Simulation summary

crystal  space group  system  method  remark  result
gas-phase dissociative electron attachment e⁻ + FeCpCl → FeCp + Cl⁻  -  -  CCSD(T)//ωB97X-D3(BJ)  not checked against measurements; a ground state's spin is unsure  thermochemical threshold at 0 K 1.23 eV
N,H-codoped polar orthorhombic ZrO2 (Pca2_1) with N on 1.56% and H on 1.56% of the anion sites  -  no applied stress, Zr32O62NH supercell, polarization reversed uniformly by way of the tetragonal phase  r²SCAN  the same calculation in r2SCAN+rVV10 missed its lab check; real films switch at far lower fields  intrinsic E_c from the steepest slope of the path (forward) 9.9 MV/cm; intrinsic coercive field for backward switching, from the steepest slope of the energy path 9.5 MV/cm
bixbyite In2O3  Ia-3  Ir on In's site, charge +1, spin 1/2, on the In site with 6 O at a mean 2.18 Å, about Ci symmetry, nucleus: In with 6 O at 2.11 to 2.22 Å, 3.83 Å from the atom with the most spin, mean of 4 alike  PBEsol on HSE06 geometries  the isotropic part lacks core polarization  ¹¹⁵In isotropic hyperfine constant 12.4 MHz; ¹¹⁵In dipolar hyperfine coupling T (A∥ = A_iso + 2T) 1.33 MHz
polar orthorhombic (Pca21) HfO2 with Cr on 12.5% of the cation sites and compensating vacancies on 3.12% of the O sites  -  zero stress, single Hf28Cr4O62 SQS cell, homogeneous polarization switching with polar and spacer layers interchanged  HSE06 on r2SCAN+rVV10 geometries  another path to the same state is lower  calculated energy gap (at the transition state) 3.12 eV
reaction MoO(PhEt)* → Mo(PhEt)* + O* on Mo(321) precovered with 13.2 O per nm²  -  1.67 nm² cell, PhEt: ethylbenzene  harmonic transition-state theory on RPBE//rev-vdW-DF2  the layer has a lower arrangement that the search missed; the barrier may be too high, as the path starts above the reactants' lowest state; may be too fast, as any rise to the separated fragments isn't counted  log10 k_f(200 °C) in s⁻¹ -3.5; log10 k_f(300 °C) in s⁻¹ -0.6; log10 k_f(400 °C) in s⁻¹ 1.5
amorphous Ga-Zn-O with Ga:Zn = 1:2  -  Zn atom (bonded to 4 O at 1.94 to 2.14 Å), pristine, quenched model 4  HSE06 on r2SCAN geometries  such values missed their lab check; a learned potential made the glass  ⁶⁷Zn NMR quadrupolar coupling parameter C_Q -17.7 MHz
otherwise clean Ge(001)-2×1, strained by +1.5% in its plane  -  reaction SiH2Cl* → SiH2* + Cl* (decomposition of an adsorbed fragment; the group's Cl moves to a surface Ge atom that is three or more bonds from its site, and its Si atom bonds to a surface Ge atom that is two bonds from its site) at the two atoms of one dimer (Ge-SiH2Cl and Ge-Cl), 2.64 nm² cell  r2SCAN+rVV10  not checked against measurements; a state with two lone dangling bonds may have a lower, spin-polarized form  reaction energy (ΔE_rxn) 0.33 eV
baddeleyite-type hafnia  -  Lu–Sn defect pair (LuHf–SnHf), charge 0, spin 1/2, about C1 symmetry, nucleus: Hf with 7 O at 2.03 to 2.21 Å, 2.21 Å from the atom with the most spin  PBEsol on HSE06 geometries  the isotropic part lacks core polarization  isotropic component of the ¹⁷⁷Hf hyperfine tensor -8.46 MHz; axial part (A∥ − A_iso)/2 of the ¹⁷⁷Hf hyperfine tensor -0.36 MHz
amorphous In-Ga-O with In:Ga = 1:5  -  Ga atom (bonded to 4 O; 3.01 Å from the defect) at an O vacancy holding two H (charge 0; as two H on metals; the missing O was bonded to 1 In and 2 Ga; nearest metals Ga at 2.0 Å, In at 2.0 Å, Ga at 2.4 Å, Ga at 3.0 Å and Ga at 3.2 Å)  r²SCAN  not checked against measurements; a learned potential made the glass; with the core hole its sign may differ  initial-state Ga 1s core-level binding energy shift relative to the Ga average in the defect-free film 0.05 eV; defect-induced initial-state shift in the Ga 1s binding energy of the same atom 0.09 eV
hydroxylated β-Ga2O3(010) (5.8 terminal + 5.8 bridging OH per nm²) with adsorbed NO  -  intact molecule, surface coverage 0.73 nm^-2  RPBE-D3//r2SCAN+rVV10  not checked against measurements  adsorption energy E_ads (negative = exothermic) -0.20 eV
(001)-oriented hydroxylated monoclinic ZrO2 with 7.5 bridging OH per nm²  -  recoil ejection of OH from the surface, T = 0 K, supercell area 1.07 nm², one trajectory following a 7.275 eV outward normal recoil of the whole OH species, with its O atom 0.48 Å deeper than the topmost atom and 2 O–Zr bonds to the surface  r2SCAN molecular dynamics  -  magnetic moment summed over the atomic spheres of the OH at 6.06 fs 0.00 μ_B; magnetic moment summed over the atomic spheres of the OH at 12.74 fs 0.00 μ_B; magnetic moment summed over the atomic spheres of the OH at 20.37 fs 0.00 μ_B; magnetic moment summed over the atomic spheres of the OH at 27.59 fs 0.00 μ_B; magnetic moment summed over the atomic spheres of the OH at 38.09 fs 0.00 μ_B; magnetic moment summed over the atomic spheres of the OH at 49.99 fs 0.29 μ_B
silicon (100) surface in the 2×1 reconstruction with one hydrogen atom bonded to each dimer atom  -  O atom (in C6H14O3V; bonded to V) of the adsorbed product of the step Si-H* + VO(OiPr)3 → Si-VO(OiPr)2* + iPrOH, adsorption density 0.85 nm⁻²  HSE06 ΔSCF on r2SCAN+rVV10 geometries  its lab check passed, but had no case like this; the product may have lower forms; less sure, as electrons probably drifted into a level that the hole pulls down  O 1s BE (vs. E_vac of the adsorbate-free surface, one-point calibration to experiment) 535.10 eV
clean W(110)  -  surface W atom (bonded to 10 W, and to 2 C of the adsorbate; 0.1 Å above the adsorbate-free surface's top heavy atom; one of 2 alike) beside intact adsorbed benzotriazole, adsorption density 0.88 nm⁻²  r2SCAN on r2SCAN+rVV10 geometries  -  Bader charge on W in the ground state 0.31 e; q_Bader(W) with the core hole (hole charge included) -0.28 e
bare MgO(100)  -  ordered monolayer of the alcohol C8H18O (R-OH → RO* + H*, R = octyl, H* on a surface anion), 4.55 molecules per nm², 2 per cell  optB88-vdW on rev-vdW-DF2 geometries  not checked against measurements; protons moved, so the layer isn't quite the equation's product  ΔE_rxn per molecule (vs uncoated surface + gas, negative if favourable) -1.70 eV
amorphous Ga-Zn-O with Ga:Zn = 2:1  -  Ga atom (with a share of the trapped electrons; neighbours O at 1.91, 1.92 and 1.94 Å; nearest metal Ga at 2.67 Å; 1.65 Å from the defect) at an O vacancy (charge 0; the missing O was bonded to 2 Ga and 1 Zn; nearest metals Ga at 1.4 Å, Ga at 1.7 Å, Zn at 2.1 Å, Ga at 3.5 Å and Ga at 3.8 Å)  r²SCAN  not checked against measurements; a learned potential made the glass; with the core hole its sign may differ  initial-state Ga 1s core-level binding energy shift relative to the Ga average in the defect-free film 0.26 eV; defect-induced initial-state shift in the Ga 1s binding energy of the same atom 0.10 eV
amorphous InGaZnO4 with 6.9 OH/nm²  -  band of the O-H stretch of OH bonded to Ga (one mode per cell) at the reacting site before the step O-SiH2(NEt2)* + H2O → O-SiH2(OH)* + HNEt2 (earlier: SiH2(NEt2)2 binds at O-H and loses NEt2 as HNEt2), cell area 1.2 nm²  GGA-PBEsol  not checked against measurements; one small patch, and a learned potential made the glass; rough, from few k-points  I_IR per cell (in-plane, x + y) 60 km/mol
α-cristobalite SiO2(101) with 4.9 single silanols per nm²  -  reaction O-SiHCl2* + OH → O-SiCl2* + H2O (hydrogen abstraction by a radical; following O-H* + SiHCl3 → O-SiHCl2* + HCl; the grafted Si is bonded to one O of the surface), 1.63 nm² cell  transition-state theory on RPBE//r2SCAN+rVV10  not checked against measurements; a higher saddle may lie on the way; depends by tenths of an eV on whether the radical is hydrogen-bonded; depends on whether the radical takes a hydrogen bond; the saddle covers only a later part of the step  log₁₀(k_f / s⁻¹) from the initial state, T = 100 °C -2.1; log₁₀(k_f / s⁻¹) from the initial state, T = 200 °C 0.9; log₁₀(k_f / s⁻¹) from the initial state, T = 300 °C 2.8; log₁₀(k_f / s⁻¹) from the initial state, T = 400 °C 4.1
amorphous In-Zn-O with In:Zn = 1:5  -  O atom (bonded to 2 In and 2 Zn; 3.02 Å from the defect) at an O vacancy holding one H (charge +1; as H on metal; the missing O was bonded to 4 Zn; nearest metals Zn at 1.9 Å, Zn at 2.0 Å, Zn at 2.1 Å, Zn at 2.1 Å and Zn at 3.5 Å)  r²SCAN  not checked against measurements; a learned potential made the glass; without the cell's charged background, about 0.2 eV higher per unit of positive charge; with the core hole its sign may differ  initial-state O 1s core-level binding energy shift relative to the O average in the defect-free film 0.31 eV; defect-induced initial-state shift in the O 1s binding energy of the same atom 0.17 eV
a-SrTiO3  -  reaction Sr-O + NH3 → Sr-NH2 + H-O of one molecule with one Sr-O bond, at a typical 2.5 Å Sr–O bond (attacked Sr with CN = 8 to O, leaving O bound to 1 Ti + 3 Sr, angles 94°, 106° and 114° to the bond), at the saddle point  r2SCAN+rVV10  a learned potential made the glass; other bonds change too  imaginary wavenumber ν̃‡ with the spectator glass atoms fixed 102 1/cm; Sr–O distance (attacked atom to leaving atom) 2.91 Å; distance between the attacked Sr and the N of the molecule 2.58 Å; distance d(N–H) between the molecule's N and the H being transferred 2.97 Å; d(O_leaving–H_transferred) 0.98 Å
hexagonal (wurtzite) ZnO(10-10), starting from the bare surface, with 2 F in place of O at 4.5 per nm²  -  recoil ejection of ZnF from the surface, kick along the outward surface normal applied to ZnF as a unit, bridging ligands included, 1 Zn-O, 4 Zn-F and 1 F-Zn surface bonds, Zn 0.88 Å beneath the topmost atom, 1.34 nm² supercell, T = 0 K  PBEsol on r2SCAN geometries  not checked against measurements  E_removal (neutral ZnF to infinite separation, unrelaxed) 7.79 eV
rhombohedral molybdenum disulphide  -  Mo-site Ag (AgMo)  HSE  -  zero-phonon transition energy for electron capture by the q = 0 defect 0.91 eV; lattice reorganization energy λ (e⁻ capture, initial q = 0) 0.03 eV; photoluminescence peak energy for radiative recombination of a conduction-band electron with the defect in charge state 0 0.87 eV; PL FWHM (300 K, electron capture, initial charge 0) 0.10 eV
tetragonal (P4mm) PbZr0.5Ti0.5O3(001) sandwiched between short-circuited Au(001) electrodes  -  16 cation planes thick, ending in (Zr,Ti)O2 below and PbO above, ordered alloy, fcc Au strained to fit the film, abrupt single-domain model, polarized toward the top interface  PBEsol with a finer k-mesh on r2SCAN+rVV10 geometries  the same calculation in HSE06 missed its lab check; sensitive to the k-mesh  electron barrier Φ_e at the interface with negative bound polarization charge 1.58 eV; n-type SBH (polarization into the interface) 0.66 eV; hole Schottky barrier height with polarization pointing away from the interface 0.83 eV; φ_Bp at the interface where P points from the film into the electrode 1.75 eV
BAs (F-43m) with 6.25% of the As atoms replaced by Ge (2.3×10²¹ cm⁻³)  -  periodic dopants in charge state q = 0, undoped lattice parameters from r2SCAN, w/o SOC  HSE06 on r2SCAN geometries  not checked against measurements  rigid-band Fermi energy measured downward from the valence band edge of the dopant-free host at matched hole density 0.592 eV; electronic density of states at E_F from the undoped band structure, held rigid with the same number of valence band holes 6.4e+21 per eV per cm³
InAs  F-43m  in shear on (111) along [-1-12], other stresses relaxed  r²SCAN  -  linear-elastic shear modulus 22.7 GPa